Calculated properties

4H-SiC, Ba_C defect, 4H polytype, hexagonal (h) C site, charge +2, 2 unpaired electrons by r2SCAN => interatomic separation r(Ba-Si) for the 4 Si atoms closest to Ba 2.75 Å, force constant k of the Ba–Si stretch (4 nearest Si atoms) 7.0 eV/Å²